Simulation summary

* reaction Ru(acac)2(CO)* → Ru(acac)2* + CO* on Ru(10-11), acac: acetylacetonate: rev-vdW-DF2 (remark: this method puts whole depositions too far uphill) reaction energy relative to isolated adsorbed species, without coadsorbate interactions -0.04 eV
* surface reaction HCOO_ads → CO₂_ads + H_ads on single-crystal Mo(321): RPBE//rev-vdW-DF2 (remark: not checked against measurements) reaction energy relative to isolated adsorbed species, without coadsorbate interactions -0.02 eV
* dehydrated amorphous SiO₂ with 1.4 free OH groups per nm² and strained, exposed Si atoms, reaction Mo(CO)6 → MoC6O6* (in which the surface's Si-O bond parts), 1.45 nm² of surface per supercell: ωB97M-V//r2SCAN+rVV10 (remark: not checked against measurements; one patch of a glass that a learned potential made; the slab has a lower form) final-state energy with products adsorbed, relative to reactants at infinite separation -0.12 eV